Au in Fm-3m, no. 225, (0 0 1) surface, film thickness 6.2 Å
functional: GGA-PBEsol
work function Φ: 5.25 eV
expt.: work function 5.47 eV (fcc, single crystal, (001) face)

PtHfGe2 in Pmn21, no. 31, (1 0 0) surface, film thickness 3.9 Å
functional: r²SCAN
work function Φ: 4.68 eV

CuO in P42/mmc, (101) surface, 10.2 Å film
functional: GGA-PBE
work function Φ: 5.41 eV
expt.: CuO (C2/c): work function 5.34 eV (photoelectric threshold of semiconductor, surface possibly not fully clean)

B2 RuTi in Pm-3m, no. 221, (1 1 0) surface, film thickness 10.9 Å
functional: GGA-PBE
work function Φ: 4.47 eV

GeSb2Se4 in R-3m, no. 166, (10-11) surface, film thickness 10.6 Å
functional: GGA-PBE
work function Φ: 4.92 eV

WMo2 in Fmmm, (100) surface, 7.8 Å film
functional: r²SCAN
work function Φ: 4.11 eV

Nb2AsP in Imm2, (010) surface, 8.6 Å film
functional: PW91
work function Φ: 4.65 eV

Te, (001) film, with a thickness of about 10 Å
functional: r²SCAN
work function Φ: 4.46 eV

C54 TiSi2, (0 1 0) surface, film thickness 6.2 Å
functional: GGA-PBE
work function Φ: 4.68 eV
expt.: TiSi2 (Fddd): work function 4 eV

Au5Pt in C2/m, no. 12, (1 0 0) surface, film thickness 21.2 Å
functional: GGA-PBE
work function Φ: 5.19 eV

AuO2, (001) film, approximately 7 Å thick, with Sb on the outermost Au sites
functional: revPBE
remark: doubtful
work function Φ: 5.91 eV

L12 Ni3Fe in Pm-3m, (111) surface, 8.0 Å film
functional: WC
work function Φ: 4.93 eV